PBEsol run on In₄GaP₅(100) slab (Imm2), 4.1 Å film finished: electron affinity = 3.73 eV